Calculations on the reaction Ru(chd)(CO)3 → Ru(chd)(CO)2* + CO (Ru(chd)(CO)3 = tricarbonyl(1,3-cyclohexadiene)ruthenium) at a full inhibitor layer of (dimethylamino)trimethylsilane (bound by SiMe3(NMe2) + H* → SiC3H9* + C2H7N; 0.7 per nm²) on SiOCH model surface of methylated a-SiO<sub>2</sub> (2.8 Si-CH<sub>3</sub>/nm², 1.4 OH/nm²) (A = 1.45 nm², P = 10 Pa) with transition-state theory on ωB97M-V//r2SCAN+rVV10 (remark: not checked against measurements; a product has no bond to the surface, and might desorb; one patch of a glass that a learned potential made; the slab may have a lower form; with estimated vibrations) yield a log10 of the site-normalised net rate (s⁻¹) at 150 °C, parallel reactions not considered of -11.4, a log10 of the site-normalised net rate (s⁻¹) at 250 °C, parallel reactions not considered of -9.5 and a log10 of the site-normalised net rate (s⁻¹) at 350 °C, parallel reactions not considered of -8.2.

With transition-state theory on HSE06-D3(BJ)//r2SCAN+rVV10, we obtain for the reaction N-H* + WCl5 → N-WCl4* + HCl on amorphous Si3N4 with 4.3 NH2 and 4.3 NH per nm² (1.16 nm² cell, gas at 10 Pa) (remark: r2SCAN+rVV10 missed its lab check on sticking probabilities; includes a surface proton's move; its edge-sharing tetrahedra may be unusually reactive; one patch of a glass that a learned potential made; other bonds change too; the slab has a lower form) a log10 of the site-normalised net rate (s⁻¹) at 150 °C, parallel reactions not considered of 3.4, a log10 of the site-normalised net rate (s⁻¹) at 250 °C, parallel reactions not considered of 4.1, a log10 of the site-normalised net rate (s⁻¹) at 350 °C, parallel reactions not considered of 4.0 and a log10 of the site-normalised net rate (s⁻¹) at 450 °C, parallel reactions not considered of 4.0.